NbWV2S5Te3 in Pm
functional: SCAN+rVV10
formation energy: -0.8 eV per atom

Zr$_2$PtPdGa$_2$ in #38
functional: HSE06 hybrid DFT
density of states within about 0.4 eV of the Fermi level: 0.477 states/eV per atom

WMo$_2$S$_3$Te$_3$ in #8, freestanding sheet, 1-layer
functional: r²SCAN+rVV10
calculated band gap: 1.2 eV

Ti$_3$Nb$_2$Ge$_3$ in #193, titanium-site tantalum, 1 out of 12
functional: DFT (PBEsol)
substitution energy: 0.7 eV